Computed values

Task: estimate the r2SCAN+rVV10 result for an N atom (in a molecule with no bond to the surface; bonded to 2 C and Mo; accepting an H bond from O; one of 2 alike) of intact adsorbed Mo(NtBu)2(NMe2)2 on (101) surface of α-cristobalite SiO2 with a single-silanol density of 4.9 nm⁻² (surface coverage 0.61 nm⁻²).
Answer: bonded N–C distance 1.46 Å, bonded N–Mo distance 1.98 Å, H-bond distance as acceptor, measured to the H on the donor O 2.08 Å and z coordinate relative to the highest non-hydrogen atom of the slab without adsorbate 2.3 Å